{"compound": "monoclinic MoGdO5", "space_group": "P2_1/c, no. 14", "method": "r²SCAN", "B0 [GPa]": 72}
{"compound": "triclinic GaPb11Cs12Br24Cl12", "space_group": "P1, no. 1", "method": "r²SCAN", "volume per atom [A^3/atom]": 37.3}